DFT results

Task: estimate the r2SCAN result for Y2Zr4Pt5Rh (space group I4/mmm) (remark: doubtful: the cell and its end members may not have kept one structure).
Answer: mixing energy relative to YZr2Rh3 and YZr2Pt3 in the P4/mmm structure -9.145 meV/atom